DFT results

Calculations on the fluorine-containing Σ = 3 (111)[1-10] symmetrical tilt (coherent twin) boundary in face-centred cubic Rh (on Rh sites, solute coverage 3.2 atoms/nm²) with r²SCAN yield a shortest F-Rh distance of 2.31 Å, a Bader charge of the F solute of -0.69 e and an expansion normal to the boundary, relative to the clean one of -0.04 Å.